MgSO (R3m) ((0001) plane strained biaxially by +1.6%) was studied in DFT-PBEsol, where its volume equals 15 Å³/atom.

W4SeTe7 (P3m1) was studied in rev-vdW-DF2, where its calculated electronic band gap equals 0.6 eV.